First-principles data

## AuSn [P63/mmc], cleavage on the (0001) plane, NiAs-type structure, cut between atomic planes 1.40 Å apart, with Sn outermost on one side and Au on the other
r²SCAN results
remark: not checked against measurements
ideal work of separation W_sep to create two unrelaxed surfaces: 1.993 J m-2
theoretical cohesive strength for rigid-block separation: 11.8 GPa
critical opening δ_c at peak cohesive stress: 0.6 Å
unrelaxed work of separation per bond broken: 0.51 eV

## CoAl [Pm-3m], brittle cleavage parallel to the (110) crystallographic plane, interlayer spacing 1.99 Å at the cut, mixed Co/Al termination on both faces
RPBE on rescaled r2SCAN geometries results
remark: not checked against measurements; alternating moments, which are left out, would lower it
ideal work of separation W_sep to create two unrelaxed surfaces: 4.09 J m-2
peak cohesive stress in unrelaxed cleavage, approximated by the stress at r2SCAN's peak-stress opening: 30.7 GPa

## TiSi2 [Cmcm], cleavage on the (100) plane, C49 structure, axes a < c < b, a cut that shares one atomic plane's atoms between the two sides, with 1 Ti and 1 Si per cell outermost on one side and 1 Ti and 3 Si per cell on the other
r2SCAN+rVV10 on r2SCAN geometries results
remark: not checked against measurements; r2SCAN probably overstates the clean faces' magnetism; this cut was chosen for its relaxed work, and a flat one may break fewer bonds
ideal work of separation W_sep to create two unrelaxed surfaces: 4.99 J m-2
peak cohesive stress in unrelaxed cleavage, approximated by the stress at r2SCAN's peak-stress opening: 31.3 GPa